Simulation summary

When C2HfNb(0001) (space group R-3m, rhombohedral) (terminated by half a plane of Nb, with C beneath) is calculated with r²SCAN, the electron work function is 3.04 eV.